Computed values

At the MACE-MPA-0 (machine-learned potential) level, Co4GaHf3 [Im-3m, No. 229] shows an enthalpy of formation of -0.39 eV atom⁻¹.
According to TPSS, F6K2Pb [P-3m1, No. 164] (remark: doubtful: it includes the strain energy of another functional's geometry) has an enthalpy of formation of -2.41 eV atom⁻¹.
According to DFT (LDA), O5RuW [I4mm, No. 107] (remark: doubtful) has an enthalpy of formation of -1.66 eV atom⁻¹.
At the PET-OMAD-S (machine-learned potential) level, Pd2TiZn [P4/mmm, No. 123] shows an enthalpy of formation of -0.58 eV atom⁻¹.
According to MACE-MPA-0 (machine-learned potential), ORb [Cmce, No. 64] has an enthalpy of formation of -1.12 eV atom⁻¹. In experiments on Rb2O2 (Immm), the formation enthalpy is -472 kJ/mol (298 K).
According to revTPSS, AlCTaZr [P-3m1, No. 164] has an enthalpy of formation of -0.66 eV atom⁻¹.
According to PET-MAD-S 1.6 (machine-learned potential), AgAl4Ti5 [P4/mmm, No. 123] has an enthalpy of formation of -0.34 eV atom⁻¹.
According to vdW-DF-cx, N3TaVZr [P3, No. 143] (remark: doubtful: it includes the strain energy of another functional's geometry) has an enthalpy of formation of -1.35 eV atom⁻¹.
At the HSE06+D3(BJ) level, S3TaTeW [P3m1, No. 156] shows an enthalpy of formation of -0.90 eV atom⁻¹.
At the DFT-PBEsol level, Mo4NbTa7 [I4/mmm, No. 139] shows an enthalpy of formation of -0.12 eV atom⁻¹.
At the DFT-HSE06 level, Au4InLa [F-43m, No. 216] shows an enthalpy of formation of -0.53 eV atom⁻¹.
At the DFT-PBEsol level, IrRbSe2 [R-3m, No. 166] shows an enthalpy of formation of -0.61 eV atom⁻¹.
At the DFT-HSE06 level, AlCa2O4 [I4/mmm, No. 139] (remark: doubtful: it includes the strain energy of another functional's geometry) shows an enthalpy of formation of -2.65 eV atom⁻¹.
At the DFT-PBEsol level, RbHgBiF6 [P312] shows an enthalpy of formation of -2.15 eV atom⁻¹.
According to DFT (LDA), CsLi2Sb [Pmmn, No. 59] has an enthalpy of formation of -0.63 eV atom⁻¹.
According to DFT-r2SCAN, CN3Zr4 [I4/mmm, No. 139] has an enthalpy of formation of -1.77 eV atom⁻¹.